PBEsol run on MoO3, sheet finished: electron affinity = 6.8 eV
PBE run on InSe, sheet finished: electron affinity = 4.6 eV
PBE+SOC run on NbAlAs2Br2, sheet (remark: doubtful) finished: electron affinity = 4.9 eV
PBE run on BiSb5Te9, sheet finished: electron affinity = 4.4 eV
rev-vdW-DF2 run on ordered Sn0.5Ge0.5Se, sheet, in-plane εxx = εyy = +4% (remark: doubtful) finished: electron affinity = 4.0 eV
PBEsol run on Sn3S2Se4, sheet (remark: doubtful) finished: electron affinity = 5.1 eV
HSE06 run on copper bromide CuBr, sheet, at the lattice parameters of CuI finished: electron affinity = 3.2 eV
PBE run on GeSc2S4, sheet (remark: doubtful) finished: electron affinity = 6.0 eV
PBEsol run on ordered AlTe0.25Se0.625S0.125, sheet finished: electron affinity = 3.9 eV
r²SCAN run on cadmium chloride CdCl2, sheet, in-plane εxx = εyy = -1% finished: electron affinity = 3.6 eV
HSE06 run on tin selenide SnSe, sheet finished: electron affinity = 3.4 eV
HSE06@PBE run on bismuth selenide Bi2Se3, sheet finished: electron affinity = 5.0 eV
LDA run on ZrS2, sheet finished: electron affinity = 5.5 eV
r2SCAN+rVV10 run on ordered GeS0.5Se0.5, sheet (remark: doubtful: it relaxed to a cell whose proportions differ from the given one's by over 8%) finished: electron affinity = 3.4 eV
PBE run on tin selenide SnSe2, sheet, in-plane εxx = εyy = -1.2% finished: electron affinity = 5.2 eV
PBE run on SnBiInTe4, sheet (remark: doubtful) finished: electron affinity = 4.5 eV
HSE06 run on magnesium oxide MgO, sheet finished: electron affinity = 1.7 eV
SCAN run on ordered GaTe0.5Se0.25S0.25, sheet (remark: doubtful) finished: electron affinity = 3.8 eV
PBE+D3(BJ) run on Al6Te3Se2S, sheet (remark: doubtful) finished: electron affinity = 3.4 eV
PBE run on Bi2Sb4Te9, sheet, in-plane εxx = εyy = +2% finished: electron affinity = 4.7 eV
PBEsol run on ReVSe2S2, sheet, uniaxially strained in-plane by +1%, normal to a shortest lattice vector (remark: doubtful) finished: electron affinity = 4.4 eV
HSE06@PBE run on SnSb2S2Te2, sheet (remark: doubtful) finished: electron affinity = 4.1 eV
LDA run on molybdenum sulfide MoS2, sheet finished: electron affinity = 4.4 eV
r²SCAN run on GeBi2S4, sheet (remark: doubtful) finished: electron affinity = 6.1 eV